Computed values

Ni3Au2CuSn2 (space group Pm), neutral Cu-on-Ni antisite (site 3 of 3), 32-atom cell, from the pure elements | HSE06 (remark: doubtful: it includes the strain energy of another functional's geometry) | formation enthalpy 0.10 eV
trigonal ordered Cd0.625Zn0.375Se (space group P3m1, No. 156), neutral Se vacancy (site 4 of 8), 48-atom simulation cell | HSE06 | theoretical widest band gap in the vicinity of the Fermi level 1.721 eV | theoretical gap between the highest occupied and lowest unoccupied levels 1.721 eV
monoclinic O4Sn3 (space group P21/c, No. 14), As-on-O substitution (site 1 of 2), 1 out of 16 | r2SCAN+D3(BJ) (remark: doubtful: the moment doesn't fit the electron count, so bands are partly filled on this k-mesh) | total spin magnetic moment of the cell 0.852 Bohr magnetons | maximum site-projected spin moment 0.179 Bohr magnetons
monoclinic Ag2Pt (space group P2/m, No. 10), (100) face, 13.8 Å thick film | HSE06 | average DOS within approximately ±0.2 eV of the Fermi level 0.305 states/eV per atom
IrSF, Ni substituting for Ir in a sheet, 1 in 12 | HSE06 (remark: doubtful) | E_vac − E_CBM 5.53 eV
trigonal BaHInSn (space group P3m1, No. 156), Ga-on-In substitution, 16.7% Ga-doped | HSE06 | theoretical widest band gap in the vicinity of the Fermi level 0.714 eV | theoretical gap between the highest occupied and lowest unoccupied levels 0.714 eV
MgLaPdAg (space group R3m) | r2SCAN-L | average DOS within approximately ±0.2 eV of the Fermi level 0.570 states/eV per atom | ⟨vF⟩ 5.034 10⁵ m/s
orthorhombic IrTi (space group Cmcm, No. 63), (010) face, 8.2 Å thick film | SevenNet-l3i5 (machine-learned potential) (remark: doubtful: the cells may differ in a second way, such as a distortion that only some of them made, so their differences needn't come from the stated change) | E_surf 1.48 J m⁻²
LiNbO3-type ZnSnO3 (space group R3c), Bi substituting for Zn, 1 in 8 | HSE06 | substitution energy E_sub 3.60 eV
rhombohedral Ni2PtSi3 (space group R3m, No. 160), (11-20) face, 5.6 Å thick film | r2SCAN+rVV10 (remark: doubtful: the cells may differ in a second way, such as a distortion that only some of them made, so their differences needn't come from the stated change) | WF 4.99 eV
tetragonal BCu2InS4 (space group I-4, No. 82), P-on-S substitution, 1 out of 20 | r2SCAN | unit cell dimension a 5.227 angstrom | lattice constant c 10.26 angstrom | mean nearest-neighbor distance dNN of the dopant site 1.960 angstrom | volumetric strain based on volume per atom 0.299 %
tetragonal ordered W0.5Mo0.5Al (space group P4mm, No. 99), (110) face, 11.4 Å thick film | mBEEF | theoretical band gap Eg 0.00 eV